Computed values

At the MACE-MPA-0 (machine-learned potential) level, VSn3Se8 (space group P-3m1) (remark: doubtful: it includes the strain energy of another functional's geometry) shows an energy of mixing from SnSe2 and VSe2 in the P-3m1 structure of 37.94 meV/atom.